According to crystal optics for second-harmonic generation (r²SCAN+rVV10's bands, shifted to HSE06's gap), Rb₂HgSnS₄ (space group #5) has a shortest wavelength generated by phase-matched frequency doubling of 445 nm, a birefringence at 1550 nm of 0.201 and a spatial walk-off in the optimum phase-matching direction for SHG of 1550 nm light of 4.2 deg.
At the crystal optics for second-harmonic generation (r²SCAN's bands, shifted to HSE06's gap) level, Hf₃SiO₈ (space group #121) shows a shortest wavelength generated by phase-matched frequency doubling of 357 nm, a birefringence at 1064 nm of 0.053 and a spatial walk-off in the optimum phase-matching direction for SHG of 1064 nm light of 1.6 deg.